Calculated properties

Crystal; Space group; Functional; Remark; Result
FrTaSiS5; P-1; r2SCAN+rVV10; -; "electron density of states mass 1.5 m_e; effective density of conduction states at 300 K 4.6e+19 per cm³; distance to the next conduction band 0.85 eV; hole mass 1.4 m_e; hole density of states mass 3.5 m_e; effective density of valence states at 300 K 1.6e+20 per cm³"
zinc tetraphosphide; P2_1/c; DFT (r2SCAN); -; energy of formation -0.15 eV per atom
Sc2AuSi2; C2/m; DFT (r2SCAN); -; "reflectance (450 nm) 46 %; reflectance (550 nm) 48 %; reflectance (633 nm) 47 %; reflectance (650 nm) 47 %"
MnNiAu; Cmcm; DFT (r2SCAN); -; "states at the Fermi level per eV per atom of its element (Mn 3d) 0.22; states at the Fermi level per eV per atom of its element (Ni 3d) 0.43; states at the Fermi level per eV per atom of its element (Au 5d) 0.073"
LaFe2P2; I4/mmm; DFT (r2SCAN); -; largest spin moment within a sphere 2.34 μB
Ta4RhC2; Cmcm; DFT (r2SCAN); -; "interband ε2 (3 eV) 14; interband ε2 (5 eV) 13"
CoSnGe; F-43m; DFT (r2SCAN); -; states at the Fermi level 0.48 per eV per atom
Sc2PdAl3; R-3m; DFT (r2SCAN); -; energy of formation -0.74 eV per atom
Ba2CaIn2O6; I4/mmm; DFT (r2SCAN); -; "shear modulus 45.4 GPa; Young's modulus 120 GPa; Poisson ratio 0.32; density 6.05 g/cm³; hydrostatic bulk modulus 107 GPa; universal anisotropy index 1.1"
pyrochlore samarium stannate; -; DFT (r2SCAN); -; "elastic constant (C11) 318 GPa; elastic constant (C12) 119 GPa; elastic constant (C44) 98.1 GPa"
Y2CoRuGa; Imm2; DFT (r2SCAN); -; "site moments (Y) -0.06 μB; site moments (Co) 1.48 μB; site moments (Ru) 0.41 μB"
RbAg2IrCl8; P-1; r2SCAN+rVV10; -; "electrons per atom (filled shells, Cl 3p) 5.4; band centre from the Fermi level (filled shells, Cl 3p) -2.80 eV"
SrPdGaSn; R3m; DFT (r2SCAN); -; "shear modulus 27.7 GPa; Young's modulus 72.0 GPa; Poisson ratio 0.30; density 6.39 g/cm³; hydrostatic bulk modulus 58.4 GPa; universal anisotropy index 0.23"
Rb4NaPu3O8; C2/m; r2SCAN+U; -; "field gradient Vzz (Na) 1.04 ×10²¹ V/m²; field gradient's asymmetry (Na) 0.32; quadrupole coupling size (Na) 2.62 MHz; highest NQR line (Na) 1.33 MHz"
Co3IrTe8; C2/m; r2SCAN+rVV10; -; "unscreened plasma energy of free electrons 3.95 eV; least unscreened plasma energy over polarisations 2.97 eV; lowest plasmon 19.12 eV; sunlight absorbed by an opaque piece 45 %; daylight through a 10 nm film 24 %; width of hyperbolic range 0.00 eV"
La4RuPt; C2/c; DFT (r2SCAN); metallic, and in good metals electrons carry most of the heat; "bulk over shear modulus 2.48; longitudinal sound speed 2.43 km/s; transverse sound speed 1.25 km/s; mean sound speed 1.40 km/s; Debye temperature 131 K; minimum lattice thermal conductivity 0.27 W/(m K)"